Simulation summary

When Ti5TaRu6 [Immm, No. 71] is calculated with r²SCAN, the formation enthalpy is -0.79 eV atom⁻¹. When neutral Au(Ag) (10-fold site) in Au8Ag3Ga2 [Cmmm, No. 65] (supercell size: 26 atoms, reference: pure elements) is calculated with HSE06 (remark: doubtful: it includes the strain energy of another functional's geometry), the defect formation enthalpy ΔH_f is 0.11 eV.